r2SCAN predicts that rhombohedral ordered Hg0.4Zn0.6Se (space group #160) has a volume per atom of 25 Å³ per atom.